Calculated properties

crystal & symmetry & measured & theory & remark & result \\
\hline
half-Heusler ScPdBi & #216 & - & r2SCAN & - & calculated electronic band gap 0.25 eV \\
MnV$_2$O$_5$ & #63 & - & r²SCAN+U & - & largest local moment 3.94 μ_B; saturation magnetization 0.00 T; FM stabilisation energy against the most favourable competing order -12.4 meV per magnetic atom \\
Ag$_2$La$_2$Ti$_3$O$_{10}$ & #139 & - & HSE06 & - & calculated electronic band gap 3.36 eV \\
Sc$_3$BeB$_4$C & #174 & - & r²SCAN+rVV10 & - & atomic volume 10.1 Å³ per atom \\
spinel FeV$_2$O$_4$ & - & density = 4.89 g/cm³ (spinel, X-ray density) & PBE & - & D$_{calc}$ 4.95 g/cc; decomposition energy (negative if stable) 103 meV per atom; E$_{coh}$ per atom 5.93 eV atom⁻¹; electronic DOS g(E$_F$) 1.00 per eV per atom \\
BaAl4 & I4/mmm & - & r2SCAN & - & bulk modulus K 54 GPa \\
OsCdP$_8$ & #2 & - & PBE & - & magnetization M 0.00 μ_B/atom \\
Y$_3$NiPd$_2$Al$_3$ & #189 & - & r2SCAN & - & atomic volume 19.2 Å³ per atom \\
Y$_2$MnO$_2$I$_4$ & #115 & - & r²SCAN+rVV10 & - & largest local moment 4.33 μ_B; saturation magnetization 0.00 T; FM stabilisation energy against the most favourable competing order -88.6 meV per magnetic atom \\
Li$_4$Mn$_2$ZnGeAs$_2$ & #44 & - & r2SCAN & - & largest local moment 4.01 μ_B; saturation magnetization 0.00 T; abs((N_↑ − N_↓)/(N_↑ + N_↓)) at E$_F$ 16 %; FM stabilisation energy against the most favourable competing order -371 meV per magnetic atom \\
perovskite MgNi$_3$C & - & - & r2SCAN & the magnetic order is undecided & magnetization M 0.11 μ_B/atom \\
La$_2$NiPt & #38 & - & r2SCAN & - & shear modulus G 18 GPa; tensile modulus 51 GPa \\